Simulation summary

When MgTi₂NiIr₂Al₂ (P-4m2) is calculated with r2SCAN, the abs(m_spin) on Ni (SOC) is 0.85 Bohr magnetons.
When Ti₁₀Si₃Sb₃ (P-62m) is calculated with r2SCAN, the imaginary part of the dielectric constant due to interband transitions at 3 eV is 9.6 and the imaginary part of the dielectric constant due to interband transitions at 5 eV is 11.